Calculated properties

r2SCAN predicts that Au1 Rh1 Y2 in P4/mmm has a field gradient Vzz (Y) of -0.64 ×10²¹ V/m², a field gradient's asymmetry (Y) of 0.00, a field gradient Vzz (Rh) of 1.07 ×10²¹ V/m² and a field gradient's asymmetry (Rh) of 0.00.
r2SCAN gives NaVIO6 in P312 a field gradient Vzz (O) of 12.3 ×10²¹ V/m², a field gradient's asymmetry (O) of 0.31, a quadrupole coupling size (O) of 7.59 MHz and a highest NQR line (O) of 2.23 MHz.
r²SCAN+U predicts that Co1 O5 Pu1 Sr1 in C2/c has a field gradient Vzz (Sr) of 13.0 ×10²¹ V/m², a field gradient's asymmetry (Sr) of 0.25, a quadrupole coupling size (Sr) of 96.1 MHz, a highest NQR line (Sr) of 15.9 MHz, a field gradient Vzz (Co) of 2.70 ×10²¹ V/m² and a field gradient's asymmetry (Co) of 0.22.
r²SCAN+U+rVV10 predicts that Bi1 Cl6 Tl1 V1 in P-31c has a field gradient Vzz (V) of 0.129 ×10²¹ V/m², a field gradient's asymmetry (V) of 0.01, a quadrupole coupling size (V) of 0.162 MHz, a highest NQR line (V) of 0.035 MHz, a field gradient Vzz (Cl) of -8.24 ×10²¹ V/m² and a field gradient's asymmetry (Cl) of 0.68.